First-principles data

Calculations on GaZn2CuTe4 (I-42m) with a search for surface states (r2SCAN+rVV10) (remark: may differ on a face or cut of like energy) yield a theoretical band gap of the surface at the semilocal level of 1.18 eV. With a search for surface states (r2SCAN, from the crystal's gap and with no slab), we obtain for Ga5P3Te3 (Pmm2) (remark: with no slab calculated) a theoretical band gap of the surface at the semilocal level of 0.00 eV. With a search for surface states (r2SCAN+rVV10, from the crystal's gap and with no slab), we obtain for Cu2GeTe2S (Imm2) (remark: with no slab calculated) a theoretical band gap of the surface at the semilocal level of 0.00 eV. With a search for surface states (r2SCAN), we obtain for Ti2SnO6 (P42/mnm) a theoretical band gap of the surface at the semilocal level of 2.00 eV. With a search for surface states (r2SCAN+rVV10, from the crystal's gap and with no slab), we obtain for Ag2PbHgSeS3 (Cm) (remark: with no slab calculated) a theoretical band gap of the surface at the semilocal level of 0.00 eV. With a search for surface states (r2SCAN+rVV10), we obtain for HgCd4Se5 (R3m) (remark: may differ on a face or cut of like energy) a theoretical band gap of the surface at the semilocal level of 0.48 eV. With a search for surface states (r2SCAN+rVV10), we obtain for In2AgSbTe2 (I-4m2) (remark: a narrow gap among heavy atoms, without spin-orbit coupling) a theoretical band gap of the surface at the semilocal level of 0.12 eV. Calculations on CaBiO3 (P21/c) with a search for surface states (r2SCAN) (remark: may differ on a face or cut of like energy; the crystal distorts in a learned potential) yield a theoretical band gap of the surface at the semilocal level of 1.03 eV. With a search for surface states (r2SCAN), we obtain for CuAu-ordered AlInAs2 (remark: may differ on a face or cut of like energy) a theoretical band gap of the surface at the semilocal level of 1.08 eV. With a search for surface states (r2SCAN+rVV10, from the crystal's gap and with no slab), we obtain for LaBaTe4 (C2/m) (remark: with no slab calculated) a theoretical band gap of the surface at the semilocal level of 0.00 eV. Calculations on Tm2GeS (I41/amd) with a search for surface states (r2SCAN, from the crystal's gap and with no slab) (remark: with no slab calculated; 4f levels left out) yield a theoretical band gap of the surface at the semilocal level of 0.00 eV. Calculations on In2SiS4 (C2/m) with a search for surface states (r2SCAN, from the crystal's gap and with no slab) (remark: with no slab calculated) yield a theoretical band gap of the surface at the semilocal level of 0.00 eV. Calculations on Ag2HgSnSe2S2 (Pc) with a search for surface states (r2SCAN) (remark: a narrow gap among heavy atoms, without spin-orbit coupling) yield a theoretical band gap of the surface at the semilocal level of 0.41 eV. With a search for surface states (r2SCAN), we obtain for DyWB4 (Pbam) (remark: may differ on a face or cut of like energy; 4f levels left out) a theoretical band gap of the surface at the semilocal level of 0.00 eV. Calculations on zircon-type VLuO4 (I41/amd) with a search for surface states (r2SCAN) yield a theoretical band gap of the surface at the semilocal level of 2.93 eV. With a search for surface states (r2SCAN), we obtain for Cu2MgSiSe4 (Pmn21) a theoretical band gap of the surface at the semilocal level of 1.34 eV. With a search for surface states (r2SCAN), we obtain for UAc3O7 (Cmcm) a theoretical band gap of the surface at the semilocal level of 0.79 eV. With a search for surface states (r2SCAN), we obtain for InMg2CuSe4 (Cm) (remark: may differ on a face or cut of like energy) a theoretical band gap of the surface at the semilocal level of 0.23 eV. Calculations on ZnAs (Pbca) with a search for surface states (r2SCAN) (remark: may differ on a face or cut of like energy) yield a theoretical band gap of the surface at the semilocal level of 0.62 eV. Calculations on CuGeAsSe (Pca21) with a search for surface states (r2SCAN, from the crystal's gap and with no slab) (remark: with no slab calculated) yield a theoretical band gap of the surface at the semilocal level of 0.00 eV. Calculations on Y3InO6 (Ia-3) with a search for surface states (r2SCAN) yield a theoretical band gap of the surface at the semilocal level of 2.59 eV. Calculations on CuAg2PS4 (I-4) with a search for surface states (r2SCAN) (remark: may differ on a face or cut of like energy) yield a theoretical band gap of the surface at the semilocal level of 1.50 eV. Calculations on empressite (AgTe) with a search for surface states (r2SCAN+rVV10) (remark: may differ on a face or cut of like energy; a narrow gap among heavy atoms, without spin-orbit coupling) yield a theoretical band gap of the surface at the semilocal level of 0.39 eV. Calculations on AlInAg2SeS3 (P1) with a search for surface states (r2SCAN) (remark: may differ on a face or cut of like energy) yield a theoretical band gap of the surface at the semilocal level of 1.47 eV. Calculations on SnBeAg2S4 (I-42m) with a search for surface states (r2SCAN+rVV10) (remark: may differ on a face or cut of like energy) yield a theoretical band gap of the surface at the semilocal level of 0.78 eV. With a search for surface states (r2SCAN), we obtain for AlAcO3 (Pm-3m) (remark: may differ on a face or cut of like energy) a theoretical band gap of the surface at the semilocal level of 4.61 eV. With a search for surface states (r2SCAN), we obtain for rock-salt CaO (Fm-3m) a theoretical band gap of the surface at the semilocal level of 3.50 eV. With a search for surface states (r2SCAN), we obtain for ZrCuSiAs-type ZnLaAsO (P4/nmm) a theoretical band gap of the surface at the semilocal level of 0.70 eV. Calculations on pyrochlore Ta2Ca2O7 with a search for surface states (r2SCAN) (remark: a learned potential puts a cut that couldn't be used 0.17 J/m² lower) yield a theoretical band gap of the surface at the semilocal level of 0.67 eV. Calculations on La2HfSe5 (Pnma) with a search for surface states (r2SCAN) (remark: may differ on a face or cut of like energy) yield a theoretical band gap of the surface at the semilocal level of 1.12 eV. With a search for surface states (r2SCAN), we obtain for Ge-III (remark: may differ on a face or cut of like energy) a theoretical band gap of the surface at the semilocal level of 0.32 eV. With a search for surface states (r2SCAN), we obtain for lakargiite (ZrCaO3) (remark: may differ on a face or cut of like energy) a theoretical band gap of the surface at the semilocal level of 3.61 eV.